Simulation summary

| crystal | space group | case | functional | remark | result |
|---|---|---|---|---|---|
| PbPo | Fm-3m | (100) surface, against: InP | band alignment (HSE06, as a correction to r2SCAN+rVV10) | - | HSE06 CBO vs. InP -0.01 eV; HSE06 VBO for holes coming from InP -0.74 eV; minimum band offset relative to InP (HSE06) -0.74 eV |
| cubic Co2TiGa | Fm-3m | (110) face | DFT-r2SCAN | on (110), N next to Ti, H to Co and Ti | dissociation barrier of adsorbed NH3 (r2SCAN) 0.75 eV; transition-state (TS) energy for NH3 splitting at the r2SCAN level -0.385 eV |
| rhombohedral PbZr4Se8 | R-3m | - | r2SCAN+rVV10 | - | B0 40 GPa |
| tetragonal AgAl3As2Te2 | P-4m2 | - | r2SCAN+rVV10 | - | modulus of rigidity 25 GPa; modulus of elasticity in tension 66 GPa |